DFT results

Crystal	Case	Theory	Remark	log10(R_Mo(110)/R_SiO₂) for uptake at 150 °C	log10(R_Mo(110)/R_SiO₂) for uptake at 250 °C
bare Mo(110) as against amorphous SiO₂ with 4.1 × 10¹⁴ OH/cm²	initial uptake of bis(cyclopentadienyl)dihydridomolybdenum after the inhibitor (dimethylamino)trimethylsilane (100 Pa; a full layer wherever it stays), precursor at 10 Pa	transition-state theory on rev-vdW-DF2//r2SCAN+rVV10 (no better than guessing on published processes)	this method missed its lab check on sticking probabilities; first steps on ideal surfaces, not a film's selectivity; one patch of a glass that a learned potential made; the slab has a lower form; this approach missed its lab check on selectivity; uptake on Mo(110) is rough; uptake on SiO2 is rough	33.7	27.2